Formula; Case; Theory; Remark; Result
amorphous In-Ga-O with In:Ga = 2:1; "Ga atom (bonded to 4 O; to 5 O without the defect; 2.49 Å from the defect) at an O vacancy (charge 0; the missing O was bonded to 1 In and 2 Ga; nearest metals In at 1.7 Å, Ga at 1.8 Å, Ga at 2.5 Å, Ga at 3.3 Å and In at 3.4 Å)"; r2SCAN; "not checked against measurements; a learned potential made the glass; includes a lasting rearrangement of the glass; with the core hole its sign may differ"; "initial-state Ga 1s core-level binding energy shift relative to the Ga average in the defect-free film 0.24 eV; Ga 1s BE shift (initial state only, same atom, defective minus pristine) 0.25 eV"
amorphous In-Ga-O with In:Ga = 1:2; "Ga atom (bonded to 4 O; 3.79 Å from the defect) at interstitial H (charge -1; as H on metal; nearest metals In at 1.8 Å, In at 2.0 Å, Ga at 2.8 Å, In at 3.0 Å and In at 3.6 Å)"; r2SCAN; "not checked against measurements; a learned potential made the glass; usually not the lowest form at this charge; includes a lasting rearrangement of the glass; without the cell's charged background, about 0.2 eV higher per unit of positive charge; with the core hole its sign may differ"; "initial-state Ga 1s core-level binding energy shift relative to the Ga average in the defect-free film -0.25 eV; Ga 1s BE shift (initial state only, same atom, defective minus pristine) -0.19 eV"
amorphous InGaZnO4 with a low mass density of 5.53 g cm⁻³; "Ga atom (bonded to 4 O; 3.75 Å from the defect) at an O vacancy (charge +2; the missing O was bonded to 1 Ga and 2 Zn; nearest metals Zn at 2.3 Å, Ga at 2.3 Å, Ga at 3.0 Å, Zn at 3.2 Å and Ga at 3.8 Å)"; r2SCAN; "not checked against measurements; a learned potential made the glass; includes a lasting rearrangement of the glass; without the cell's charged background, about 0.2 eV higher per unit of positive charge; with the core hole its sign may differ"; "initial-state Ga 1s core-level binding energy shift relative to the Ga average in the defect-free film -0.32 eV; Ga 1s BE shift (initial state only, same atom, defective minus pristine) 0.19 eV"
amorphous In-Ga-Zn-O (In:Ga:Zn = 1:1:2); "Ga atom (bonded to 4 O; 2.68 Å from the defect) at an O vacancy holding one H (charge +1; as H on metal; the missing O was bonded to 1 In, 1 Ga and 2 Zn; nearest metals In at 2.0 Å, Zn at 2.3 Å, Zn at 2.4 Å, Ga at 2.7 Å and Zn at 3.5 Å)"; r2SCAN; "not checked against measurements; a learned potential made the glass; includes a lasting rearrangement of the glass; without the cell's charged background, about 0.2 eV higher per unit of positive charge; with the core hole its sign may differ"; "initial-state Ga 1s core-level binding energy shift relative to the Ga average in the defect-free film 0.16 eV; Ga 1s BE shift (initial state only, same atom, defective minus pristine) -0.22 eV"
amorphous In-Ga-Zn-O (In:Ga:Zn = 4:1:1); "Ga atom (neighbours O at 1.81, 1.81, 1.87 and 1.88 Å; nearest metal Ga at 3.11 Å), undefected host, quenched structure no. 2"; r2SCAN; "not checked against measurements; a learned potential made the glass"; initial-state Ga 1s core-level binding energy shift relative to the Ga average in the defect-free film -0.17 eV
amorphous In-Ga-Zn-O (In:Ga:Zn = 1:2:1); "Ga atom (bonded to 4 O; 2.77 Å from the defect) at interstitial H (charge +1; as a hydroxyl; nearest metals Zn at 2.4 Å, Ga at 2.4 Å, In at 2.4 Å, Ga at 2.8 Å and In at 2.8 Å)"; r2SCAN; "not checked against measurements; a learned potential made the glass; without the cell's charged background, about 0.2 eV higher per unit of positive charge; with the core hole its sign may differ"; "initial-state Ga 1s core-level binding energy shift relative to the Ga average in the defect-free film -0.25 eV; Ga 1s BE shift (initial state only, same atom, defective minus pristine) 0.18 eV"
amorphous Ga-Zn-O with Ga:Zn = 1:1; "Ga atom (bonded to 4 O; 2.93 Å from the defect) at interstitial H (charge -1; as H on metal; nearest metals Zn at 1.6 Å, Ga at 2.2 Å, Ga at 2.4 Å, Ga at 2.9 Å and Ga at 3.0 Å)"; r2SCAN; "not checked against measurements; a learned potential made the glass; usually not the lowest form at this charge; without the cell's charged background, about 0.2 eV higher per unit of positive charge; with the core hole its sign may differ"; "initial-state Ga 1s core-level binding energy shift relative to the Ga average in the defect-free film 0.02 eV; Ga 1s BE shift (initial state only, same atom, defective minus pristine) -0.10 eV"
amorphous In-Ga-Zn-O (In:Ga:Zn = 2:2:1); "Ga atom (bonded to 4 O; 3.61 Å from the defect) at interstitial H (charge -1; as H on metal; nearest metals In at 1.8 Å, In at 2.1 Å, Ga at 3.3 Å, Zn at 3.4 Å and In at 3.6 Å)"; r2SCAN; "not checked against measurements; a learned potential made the glass; usually not the lowest form at this charge; without the cell's charged background, about 0.2 eV higher per unit of positive charge; with the core hole its sign may differ"; "initial-state Ga 1s core-level binding energy shift relative to the Ga average in the defect-free film 0.02 eV; Ga 1s BE shift (initial state only, same atom, defective minus pristine) -0.11 eV"
amorphous In-Ga-Zn oxide (In:Ga:Zn = 1:3:2); "Ga atom (bonded to 4 O; 3.44 Å from the defect) at an O vacancy (charge 0; the missing O was bonded to 1 In, 1 Ga and 2 Zn; nearest metals Ga at 1.5 Å, Zn at 1.5 Å, Zn at 2.3 Å, In at 2.7 Å and Ga at 3.4 Å)"; r2SCAN; "not checked against measurements; a learned potential made the glass; with the core hole its sign may differ"; "initial-state Ga 1s core-level binding energy shift relative to the Ga average in the defect-free film 0.32 eV; Ga 1s BE shift (initial state only, same atom, defective minus pristine) 0.04 eV"
amorphous form of Ga2O3; "Ga atom (bonded to 4 O; 3.16 Å from the defect) at an O vacancy holding one H (charge -1; as H on metal; the missing O was bonded to 3 Ga; nearest metals Ga at 1.7 Å, Ga at 1.9 Å, Ga at 2.3 Å, Ga at 3.4 Å and Ga at 3.6 Å)"; r2SCAN; "not checked against measurements; a learned potential made the glass; metals trap two of the electrons, and in HSE06 such forms are almost never as stable as charge +1; without the cell's charged background, about 0.2 eV higher per unit of positive charge; with the core hole its sign may differ"; "initial-state Ga 1s core-level binding energy shift relative to the Ga average in the defect-free film -0.06 eV; Ga 1s BE shift (initial state only, same atom, defective minus pristine) 0.04 eV"
amorphous In-Ga-Zn oxide (In:Ga:Zn = 4:2:3); "Ga atom (bonded to 4 O; 3.01 Å from the defect) at interstitial H (charge +1; as a hydroxyl; nearest metals Zn at 2.3 Å, Zn at 2.4 Å, Zn at 2.4 Å, In at 2.5 Å and Ga at 3.0 Å)"; r2SCAN; "not checked against measurements; a learned potential made the glass; without the cell's charged background, about 0.2 eV higher per unit of positive charge; with the core hole its sign may differ"; "initial-state Ga 1s core-level binding energy shift relative to the Ga average in the defect-free film 0.36 eV; Ga 1s BE shift (initial state only, same atom, defective minus pristine) 0.10 eV"
amorphous In-Ga-O with In:Ga = 1:5; "Ga atom (bonded to 5 O; 3.99 Å from the defect) at interstitial H (charge +1; as a hydroxyl; nearest metals Ga at 2.4 Å, Ga at 2.5 Å, In at 2.5 Å, Ga at 2.8 Å and Ga at 2.9 Å)"; r2SCAN; "not checked against measurements; a learned potential made the glass; without the cell's charged background, about 0.2 eV higher per unit of positive charge; with the core hole its sign may differ"; "initial-state Ga 1s core-level binding energy shift relative to the Ga average in the defect-free film 0.06 eV; Ga 1s BE shift (initial state only, same atom, defective minus pristine) 0.14 eV"
amorphous In-Ga-Zn-O (In:Ga:Zn = 2:1:1); "Ga atom (bonded to 4 O; 2.65 Å from the defect) at interstitial H (charge -1; as H on metal; nearest metals In at 1.8 Å, Ga at 2.6 Å, Zn at 2.7 Å, Zn at 2.7 Å and In at 2.7 Å)"; r2SCAN; "not checked against measurements; a learned potential made the glass; usually not the lowest form at this charge; includes a lasting rearrangement of the glass; without the cell's charged background, about 0.2 eV higher per unit of positive charge; with the core hole its sign may differ"; "initial-state Ga 1s core-level binding energy shift relative to the Ga average in the defect-free film -0.45 eV; Ga 1s BE shift (initial state only, same atom, defective minus pristine) -0.26 eV"
amorphous In-Ga-Zn-O (In:Ga:Zn = 3:1:2); "Ga atom (bonded to 4 O; to 5 O without the defect; 3.35 Å from the defect) at interstitial H (charge -1; as H on metal; nearest metals Zn at 1.7 Å, Zn at 1.7 Å, In at 3.0 Å, In at 3.2 Å and Ga at 3.3 Å)"; r2SCAN; "not checked against measurements; a learned potential made the glass; the structure isn't a minimum in HSE06; usually not the lowest form at this charge; includes a lasting rearrangement of the glass; without the cell's charged background, about 0.2 eV higher per unit of positive charge; with the core hole its sign may differ"; "initial-state Ga 1s core-level binding energy shift relative to the Ga average in the defect-free film 0.10 eV; Ga 1s BE shift (initial state only, same atom, defective minus pristine) -0.21 eV"
amorphous In-Ga-O with In:Ga = 1:1; "Ga atom (bonded to 5 O; 3.26 Å from the defect) at an O vacancy (charge 0; the missing O was bonded to 2 In and 1 Ga; nearest metals In at 1.8 Å, In at 2.3 Å, Ga at 3.0 Å, Ga at 3.1 Å and Ga at 3.3 Å)"; r2SCAN; "not checked against measurements; a learned potential made the glass; with the core hole its sign may differ"; "initial-state Ga 1s core-level binding energy shift relative to the Ga average in the defect-free film -0.05 eV; Ga 1s BE shift (initial state only, same atom, defective minus pristine) 0.06 eV"
amorphous Ga-Zn-O with Ga:Zn = 5:1; "Ga atom (bonded to 4 O; 3.63 Å from the defect) at an O vacancy holding two H (charge +2; as one H on metal and a hydroxyl; the missing O was bonded to 2 Ga and 2 Zn; nearest metals Ga at 1.8 Å, Zn at 2.2 Å, Ga at 2.3 Å, Zn at 2.5 Å and Ga at 3.2 Å)"; r2SCAN; "not checked against measurements; a learned potential made the glass; without the cell's charged background, about 0.2 eV higher per unit of positive charge; with the core hole its sign may differ"; "initial-state Ga 1s core-level binding energy shift relative to the Ga average in the defect-free film -0.11 eV; Ga 1s BE shift (initial state only, same atom, defective minus pristine) 0.27 eV"
amorphous In-Ga-Zn oxide (In:Ga:Zn = 1:1:4); "Ga atom (with a share of the trapped electrons; neighbours O at 1.86, 1.89 and 1.90 Å; nearest metal Zn at 2.66 Å; 1.41 Å from the defect) at an O vacancy (charge 0; the missing O was bonded to 2 Ga and 1 Zn; nearest metals Ga at 1.4 Å, Ga at 1.6 Å, Zn at 1.7 Å, Ga at 3.1 Å and Ga at 3.5 Å)"; r2SCAN; "not checked against measurements; a learned potential made the glass; with the core hole its sign may differ"; "initial-state Ga 1s core-level binding energy shift relative to the Ga average in the defect-free film 0.18 eV; Ga 1s BE shift (initial state only, same atom, defective minus pristine) 0.45 eV"
amorphous In-Ga-Zn-O (In:Ga:Zn = 1:3:6); "Ga atom (bonded to 4 O; 3.72 Å from the defect) at an O vacancy holding two H (charge 0; as two H on metals; the missing O was bonded to 1 In, 1 Ga and 1 Zn; nearest metals Ga at 2.2 Å, Zn at 2.2 Å, In at 2.3 Å, Zn at 3.3 Å and Zn at 3.5 Å)"; r2SCAN; "not checked against measurements; a learned potential made the glass; with the core hole its sign may differ"; "initial-state Ga 1s core-level binding energy shift relative to the Ga average in the defect-free film 0.47 eV; Ga 1s BE shift (initial state only, same atom, defective minus pristine) -0.04 eV"
amorphous In-Ga-Zn-O (In:Ga:Zn = 1:4:1); "Ga atom (neighbours O at 1.79, 1.89, 1.95, 2.04 and 2.18 Å; nearest metal Ga at 2.96 Å; 2.4 Å from the defect) at interstitial H (charge +1; as a hydroxyl; nearest metals Ga at 2.4 Å, Ga at 2.5 Å, Ga at 2.6 Å, Ga at 2.6 Å and In at 2.7 Å)"; r2SCAN; "not checked against measurements; a learned potential made the glass; without the cell's charged background, about 0.2 eV higher per unit of positive charge; with the core hole its sign may differ"; "initial-state Ga 1s core-level binding energy shift relative to the Ga average in the defect-free film 0.40 eV; Ga 1s BE shift (initial state only, same atom, defective minus pristine) 0.36 eV"